Computed values

Within PBEsol, Lu3YS4Te2 [C2] (remark: doubtful: it relaxed to a cell whose proportions differ from the given one's by over 8%) is found to have a transverse speed of sound in a polycrystal of 2.111 km/s and an elastic Debye temperature of 231.2 K.

Within HSE06, Y3Ca3AsP2S3 [Cm] is found to have a transverse speed of sound in a polycrystal of 3.634 km/s and an elastic Debye temperature of 417.2 K.

Within MACE-MPA-0 (machine-learned potential), Pt6Rh2CoSc3 [C2/m] is found to have a transverse speed of sound in a polycrystal of 2.488 km/s and an elastic Debye temperature of 330.6 K.

Within PET-OMat-S (machine-learned potential), In6Rh4Sc3Hf3 [Amm2] is found to have a transverse speed of sound in a polycrystal of 2.256 km/s and an elastic Debye temperature of 276.4 K.

Within PET-OMat-S (machine-learned potential), RuNb7Ta [Imm2] is found to have a transverse speed of sound in a polycrystal of 2.011 km/s and an elastic Debye temperature of 259.9 K.

Co3Fe2Mn3 [Pmm2] was studied in MACE-MPA-0 (machine-learned potential), where its transverse speed of sound in a polycrystal equals 3.102 km/s and its elastic Debye temperature equals 465.1 K.

InAlZn2Rh2Ir2 [P-42m] was studied in PBEsol, where its transverse speed of sound in a polycrystal equals 2.746 km/s and its elastic Debye temperature equals 378.5 K.

ZnCdHgS3 [Cc] was studied in r2SCAN, where its transverse speed of sound in a polycrystal equals 1.934 km/s and its elastic Debye temperature equals 226.3 K.

Within PET-OMat-S (machine-learned potential), Al4PtNiCo4Ir2Ti4 [I-42m] is found to have a transverse speed of sound in a polycrystal of 2.501 km/s and an elastic Debye temperature of 352.0 K.

Within SevenNet-l3i5 (machine-learned potential), Au2Ni3CoMn2N [Fmm2] (remark: doubtful: it relaxed to a cell whose proportions differ from the given one's by over 8%) is found to have a transverse speed of sound in a polycrystal of 1.506 km/s and an elastic Debye temperature of 218.7 K.

SnPbCdZnK4 [Cm] was studied in PET-OMAD-S (machine-learned potential), where its transverse speed of sound in a polycrystal equals 1.455 km/s and its elastic Debye temperature equals 145.9 K.

SnAg2Sc2S6 [C2/m] was studied in PBEsol, where its transverse speed of sound in a polycrystal equals 2.004 km/s and its elastic Debye temperature equals 246.7 K.

Within PBEsol, NiCo2Ru3 [P3m1] is found to have a transverse speed of sound in a polycrystal of 3.631 km/s and an elastic Debye temperature of 524.5 K.

Within MACE-MPA-0 (machine-learned potential), GaPt2Pd4La2 [C2/m] is found to have a transverse speed of sound in a polycrystal of 1.774 km/s and an elastic Debye temperature of 220.7 K.

Within MACE-MPA-0 (machine-learned potential), Ca4K4As3P [I4mm] is found to have a transverse speed of sound in a polycrystal of 2.090 km/s and an elastic Debye temperature of 218.1 K.

Within PET-MAD-S 1.6 (machine-learned potential), Al3Pt3Zr2Hf [Amm2] (remark: doubtful: it relaxed to a cell whose proportions differ from the given one's by over 8%) is found to have a transverse speed of sound in a polycrystal of 2.227 km/s and an elastic Debye temperature of 286.0 K.

Within SevenNet-0 (machine-learned potential), NbTaYLaO8 [C2] is found to have a transverse speed of sound in a polycrystal of 2.747 km/s and an elastic Debye temperature of 385.5 K.

HgZnBa3P4 [Cm] was studied in PBEsol, where its transverse speed of sound in a polycrystal equals 2.281 km/s and its elastic Debye temperature equals 255.2 K.

ScHfGe2Sb2 [Imma] was studied in PET-OMAD-S (machine-learned potential), where its transverse speed of sound in a polycrystal equals 2.661 km/s and its elastic Debye temperature equals 321.1 K.

Within PET-OMat-S (machine-learned potential), Ti2VS3 [P6322] is found to have a transverse speed of sound in a polycrystal of 4.559 km/s and an elastic Debye temperature of 616.3 K.

Within MACE-MPA-0 (machine-learned potential), Ni2PtPdSiGe [P2_1/m] is found to have a transverse speed of sound in a polycrystal of 2.114 km/s and an elastic Debye temperature of 298.2 K.

RhRu3La2Si2P2 [C2] was studied in MACE-MPA-0 (machine-learned potential), where its transverse speed of sound in a polycrystal equals 3.098 km/s and its elastic Debye temperature equals 396.3 K.

AlPtPd2 [P4/mmm] was studied in PBEsol, where its transverse speed of sound in a polycrystal equals 2.415 km/s and its elastic Debye temperature equals 332.6 K.

Ni4PtFe4Mn [P4mm] was studied in PBEsol, where its transverse speed of sound in a polycrystal equals 3.244 km/s and its elastic Debye temperature equals 478.5 K.

AgBC4N4 [P-43m] was studied in r2SCAN (remark: doubtful: two programs disagree under PBEsol), where its transverse speed of sound in a polycrystal equals 1.147 km/s and its elastic Debye temperature equals 146.4 K.

strontium pyrovanadate (Sr2V2O7) [C2/m] was studied in PBEsol, where its transverse speed of sound in a polycrystal equals 2.555 km/s and its elastic Debye temperature equals 337.2 K.

TiV2Mn [Immm] was studied in PBEsol, where its transverse speed of sound in a polycrystal equals 2.859 km/s and its elastic Debye temperature equals 409.9 K.

Within SevenNet-0 (machine-learned potential), Ga2Cd2ZnLa2 [Cm] is found to have a transverse speed of sound in a polycrystal of 1.381 km/s and an elastic Debye temperature of 161.3 K.

Within PBEsol, HfZrCoSi2 [I-4m2] is found to have a transverse speed of sound in a polycrystal of 2.197 km/s and an elastic Debye temperature of 292.0 K.

Within MACE-MPA-0 (machine-learned potential), Ga4InSc3O12 [C2/m] is found to have a transverse speed of sound in a polycrystal of 3.834 km/s and an elastic Debye temperature of 564.6 K.

Ni4CoFe5 [P4/m] was studied in PBEsol, where its transverse speed of sound in a polycrystal equals 3.276 km/s and its elastic Debye temperature equals 493.0 K.

Cs3FrH4O4 [P1] was studied in PET-MAD-S 1.6 (machine-learned potential), where its transverse speed of sound in a polycrystal equals 1.557 km/s and its elastic Debye temperature equals 193.6 K.